Simulation summary

Mn2Hf3Si4 (C2/m), +2.25% biaxial strain in the (001) plane by PET-OMAD-S (machine-learned potential) → strain energy Es 15.35 meV atom⁻¹, half-trace of the in-plane stress tensor (compression negative) 7.010 GPa
Ti₄CrN₄ (I4/m, tetragonal), +1.2% biaxial strain parallel to (001) by CHGNet 0.3.0 (machine-learned potential) → strain energy Es 2.730 meV atom⁻¹, half-trace of the in-plane stress tensor (compression negative) 3.084 GPa
Ni₇Mg (Fm3̄m, cubic), +0.5% biaxial strain parallel to (001) by GGA-PBEsol → strain energy Es 0.340 meV atom⁻¹, half-trace of the in-plane stress tensor (compression negative) 1.049 GPa
In₃PAsSb (Pm, monoclinic), +2% biaxial strain parallel to (001) by r²SCAN → strain energy Es 8.132 meV atom⁻¹, half-trace of the in-plane stress tensor (compression negative) 2.146 GPa